DFT results

We ran r2SCAN on a Ga atom (bonded to 4 O; 3.61 Å from the defect) at interstitial H (charge -1; as a hydroxyl; nearest metals Zn at 2.4 Å, Zn at 2.6 Å, In at 2.8 Å, Zn at 3.2 Å and In at 3.3 Å) in reduced-density amorphous InGaZnO<sub>4</sub> (ρ = 5.53 g cm⁻³) (remark: not checked against measurements; a learned potential made the glass; metals trap two of the electrons, and in HSE06 such forms are almost never as stable as charge +1; without the cell's charged background, about 0.2 eV higher per unit of positive charge; with the core hole its sign may differ) and found that its initial-state Ga 1s core-level shift (CLS) from the mean Ga binding energy in the defect-free film is -0.16 eV and its initial-state Ga 1s core-level binding energy shift relative to the same atom in the defect-free structure is 0.06 eV.
When an O atom (neighbours Ga at 1.92 Å (which has 4 O), Ga at 1.97 Å (4 O), In at 2.18 Å (5 O); 2.51 Å from the defect) at an O vacancy (charge +2; the missing O was bonded to 1 In and 2 Ga; nearest metals Ga at 2.3 Å, In at 2.3 Å, Ga at 2.8 Å, Ga at 3.2 Å and Ga at 3.2 Å) in amorphous In-Ga-Zn oxide (In:Ga:Zn = 1:3:2) is calculated with r²SCAN ΔSCF (remark: not checked against measurements; a learned potential made the glass; without the cell's charged background, about 0.2 eV higher per unit of positive charge), the core-electron binding energy shift ΔCEBE of O 1s from the O mean in the defect-free film is 0.55 eV.
When an O atom (bonded to 4 In; 3.78 Å from the defect) at an O vacancy (charge 0; the missing O was bonded to 3 In and 1 Zn; nearest metals In at 1.7 Å, In at 1.8 Å, In at 2.7 Å, Zn at 2.7 Å and In at 3.6 Å) in a-InGaZnO (In:Ga:Zn = 5:1:3) is calculated with HSE06 on r²SCAN geometries (remark: such values missed their lab check; a learned potential made the glass), the C_Q(¹⁷O) is 4.51 MHz.
We ran BEEF-vdW on rescaled rev-vdW-DF2 geometries on a substitutional F atom in the topmost atomic layer of the stepped Ru(10-15) surface (F shifts off the site during geometry optimization) (remark: the same calculation in rev-vdW-DF2 missed its lab check on pure metals) and found that its E<sub>f</sub>(F_Ru) vs. HF(g) − 0.5 H<sub>2</sub>(g) and solid Ru is -0.33 eV and its energy of segregation from the corresponding site 3.9 Å deep to this site (negative if favorable) is -4.67 eV.
We ran r2SCAN on crystalline InGaZnO<sub>4</sub> (R3m) at a substitutional Ce doping level of 3.1×10²¹/cm³ (Ga-site fraction 25%) (crystalline, separate Ga and Zn layers, periodic dopants (q = 0), undoped r2SCAN cell, w/o SOC) (remark: not checked against measurements; its carriers are neither clearly free nor bound) and found that its mean energy of the third-lowest majority-spin Ce f level in the conduction band (above the valence band edge) is 4.80 eV, its bottom of the third-lowest majority-spin Ce f level in the conduction band (above the valence band edge) is 4.77 eV, its top of the third-lowest majority-spin Ce f level in the conduction band (above the valence band edge) is 4.87 eV, its filling of the third-lowest majority-spin Ce f level in the conduction band is 0.0 % and its share on Ce of the third-lowest majority-spin Ce f level in the conduction band is 97 %.
When a C atom (in C5H9O2; bonded to 3 H and C; one of 2 alike) of reacted acetylacetone (enol) (turned into C5H9O2 (with H from the slab, on Si)) on (111) face of silicon whose topmost atoms each carry a single hydrogen atom (coverage = 0.87/nm2) is calculated with HSE06 ΔSCF on r²SCAN+rVV10 geometries (remark: other products may be lower), the C 1s binding energy (referenced to the vacuum level of the adsorbate-free surface, calibrated to one measured line) is 289.37 eV.
We ran r²SCAN+rVV10 on a vacuum-separated ZrO<sub>2</sub> (001) slab containing 6 cation planes and constructed from the tetragonal structure (space group P42/nmc) (2 adsorbed HCl per face per 26 Å² surface unit cell, indices based on a 3.6 × 3.6 × 5.2 Å unit cell) (remark: not checked against measurements) and found that its mean cation–chlorine bond length for 1-fold coordinated surface chlorine is 2.49 angstrom, its mean q<sub>Bader</sub> of surface Cl bound to 1 cation is -0.66 e, its mean bond distance from surface O to its 4 nearest-neighbor cations is 2.22 angstrom, its average Bader charge on surface O atoms bonded to 4 cations is -1.33 e, its average metal–OH bond length of surface μ_2-OH is 2.09 angstrom and its mean QTAIM charge of surface OH with 2 nearest-neighbour cations is -0.65 e.
When CH<sub>2</sub>NH<sub>2</sub> on the Al/Ir-terminated (110) surface of IrAl is calculated with rev-vdW-DF2, the net atoms-in-molecules (AIM) charge of the adsorbate is -0.32 e, the ΔΦ<sub>ads</sub> at an area of 1.02 nm² per adsorbate is -0.86 eV and the ω<sub>max</sub> of the adsorbate (harmonic) is 3396 cm^-1.